Compound & Symmetry & System & Method & Remark & Result \\
\hline
cubic Rb$_{2}$LiAsF$_{6}$ & Fm$\bar{3}$m, cubic & uniaxial [001] strain of -3.6%, laterally clamped & HSE06 & - & mean distance to the nearest neighbour 2.218 Å; shortest distance from As to its first shell of neighbours 2.049 Å; longest distance from As to its first shell of neighbours 2.055 Å \\
orthorhombic Cr$_{3}$Fe$_{5}$ & Cmmm, orthorhombic & +2% equibiaxial strain in (001), other strain components zero & PBEsol & doubtful & mean distance to the nearest neighbour 2.472 Å; shortest distance from Cr to its first shell of neighbours 2.460 Å; longest distance from Cr to its first shell of neighbours 2.531 Å \\
trigonal Ca$_{2}$ZnO$_{3}$ & P$\bar{3}$m1, trigonal & using the Ca$_{2}$CdO$_{3}$ cell parameters & PBEsol & - & mean distance to the nearest neighbour 2.352 Å; mean distance from the Zn site to its 6 nearest neighbours 2.292 Å \\
tetragonal Ag$_{3}$TlGa$_{2}$S$_{6}$ & I$\bar{4}$, tetragonal & using the Ag$_{3}$TlGa$_{2}$Se$_{6}$ cell parameters & r2SCAN & - & mean distance to the nearest neighbour 2.473 Å; mean distance from the S site to its 4 nearest neighbours 2.586 Å \\
tetragonal La$_{2}$CuO$_{4}$ & I4/mmm, tetragonal & using the Nd$_{2}$CuO$_{4}$ cell parameters & PBEsol & - & mean distance to the nearest neighbour 2.148 Å; mean distance from the La site to its 8 nearest neighbours 2.447 Å \\
Cd2SeTe & P-4m2 & +3% uniaxial strain along [100], other dimensions held & r2SCAN & - & mean distance to the nearest neighbour 2.743 Å; shortest distance from Te to its first shell of neighbours 2.836 Å; longest distance from Te to its first shell of neighbours 2.847 Å \\
hexagonal FeO & P6$_{3}$/mmc, hexagonal & spiral magnetic structure, 120° turn angle & PBEsol & - & mean distance to the nearest neighbour 2.011 Å \\
orthorhombic V$_{6}$WFe & Amm2, orthorhombic & +1% equibiaxial strain in (001), other strain components zero & r2SCAN & - & mean distance to the nearest neighbour 2.547 Å; shortest distance from V to its first shell of neighbours 2.535 Å; longest distance from V to its first shell of neighbours 3.058 Å \\